DFT results

Q: What does r²SCAN give for ZrW2O8 (zirconium tungsten oxide) in C2/c?
A: The m*_DOS,e is 4.29 m_0, the valence-band DOS effective mass is 6.64 m_0, the closest approach in energy of the next band to the lowest conduction band in the vicinity of the CBM is 0.00 eV, the minimum directional electron effective mass is 1.62 m_0, the largest principal value of the conduction-band effective mass tensor is 3.64 m_0 and the splitting between the spin-up and spin-down conduction band minima is 0.00 eV.

Task: estimate the r²SCAN result for Sc2Ga3 in Fdd2.
Answer: √⟨v_F²⟩ 3.23 10⁵ m/s, plasma energy along the a direction 3.50 eV, plasma frequency along the b axis 2.40 eV and Drude plasma frequency for E ∥ c 3.37 eV

Task: estimate the r²SCAN result for the (10-3) surface of Sc6CP2 in P21/c.
Answer: E_surf 1.34 J/m2

Task: estimate the Boltzmann equation in the hybrid HSE06 result for BeMgGe2As4 in I-42m.
Answer: wave-like tunneling fraction of κ_L at room temperature from the Boltzmann transport equation with HSE06 0.00 %, ratio of κ_L along the most conductive direction to that along the least conductive at room temperature (Boltzmann transport, HSE06) 1.25, κ_L along the lowest-κ direction at room temperature (HSE06, BTE) 21.67 W/m-K, mode-averaged relative phonon linewidth ⟨Γ/ω⟩ (HSE06 + BTE, 300 K) 0.50 % and average lattice thermal conductivity at room temperature (HSE06) 25.23 W/m-K

Q: What does r²SCAN give for BeSiSbP in Cc?
A: The net magnetization is 0.00 μB per atom.

Q: What does r²SCANh give for RbPd3O6 (rubidium palladium oxide) in C2/m?
A: The volume per atom is 16.4 Å³/atom.

Q: What does HSE06 give for ilmenite-type SnCaO3 (temperature: 300)?
A: The largest principal value of the lattice thermal conductivity tensor at room temperature (HSE06, phonon BTE) is 13.32 W/m-K, the average lattice thermal conductivity without isotope scattering at room temperature from the Boltzmann transport equation using HSE06 is 12.10 W/m-K, the four-phonon scattering fraction for heat-carrying phonons at room temperature (BTE, HSE06) is 3.4 %, the Λ at κ_cum/κ_L = 0.5 (HSE06 phonon BTE, 300 K) is 68.6 nm, the lattice contribution to the a-axis thermal conductivity at room temperature (HSE06 + BTE) is 13.32 W/m-K and the κ_ph,b (300 K, HSE06 BTE) is 13.32 W/m-K.
When SnCaO3 (Pnma) is measured, the thermal conductivity is 0.03 W/(cm K) (ceramic, 337.4 K, sample density 5.08 g/cm3, water absorption 0.57%, longitudinal heat flow).

Q: What does Eliashberg theory (on r²SCAN's linear response, with PBEsol's spin-orbit correction) give for intermetallic KAu3In4 in P4/mmm?
A: The r2SCAN λ⟨ω²⟩ with spin-orbit correction where applied is 45 meV² and the ω_log (r2SCAN, with any SOC correction) is 6.5 meV.